DFT results

crystal; space group; functional; high-frequency dielectric constant ε_∞ in the independent-particle approximation; abs. coeff. (589 nm) [per μm]; maximum theoretical power conversion efficiency (PCE) of a solar absorber layer 30 nm thick [%]
La₅W₂O₁₂; C2/m; r2SCAN+U with independent particles and r2SCAN+U's gap; 5.20; 1.02; 3.3